{"formula": "monoclinic ordered LaSn0.75Ge0.25", "sg": "Cm", "xc": "BEEF-vdW", "remark": "doubtful: it includes the strain energy of another functional's geometry", "excess enthalpy over a mechanical mixture of Cmcm LaSn and Cmcm LaGe [meV/atom]": 18.19}